Calculations on the reaction [C4H6O2]H* + RuO4 → [C4H6O2]ORuO2(OH)* at a full inhibitor layer of butanoic acid (bound by nPrCOOH + OH* → C4H7O2* + H2O; 0.7 per nm²) on methyl-terminated amorphous SiO2 with residual OH (2.8 Si-CH3 and 1.4 OH per nm²), a model of SiOCH (1.45 nm² cell, gas at 10 Pa) with transition-state theory on optB88-vdW//r²SCAN+rVV10 (remark: not checked against measurements; one patch of a glass that a learned potential made; the product can fall back, so it assumes a further step that takes 1 s; the slab may have a lower form; with estimated vibrations) yield a log10(net TOF / s⁻¹) at 150 °C, without competing reactions of -5.5, a log10(net TOF / s⁻¹) at 250 °C, without competing reactions of -5.8 and a log10(net TOF / s⁻¹) at 350 °C, without competing reactions of -6.9.